crystal, case, functional, result
Ge(100)-2×1 with the dangling bond of every dimer atom saturated by one Cl, "etch step (*Ge)2(*GeCl)GeCl + H2O(g) → (*Ge)2(*GeCl)Ge(OH) + HCl(g) (H2O replacing Cl), 1.28 nm² surface cell", r2SCAN+rVV10, bond length d_Ge–O in the product for the bond formed in the reaction 1.78 angstrom
α-cristobalite SiO2(101) with 4.9 single silanols per nm², "etch step (*O)3GeF + H2O(g) → (*O)2GeF(OH) + *OH (H2O breaking the Ge-O back bond; Ge in place of the reacting Si atom), 1.63 nm² cell", r2SCAN+rVV10, bond length d_Ge–O in the product for the bond formed in the reaction 1.75 angstrom; bond length d_O–H in the product for the bond formed in the reaction 0.98 angstrom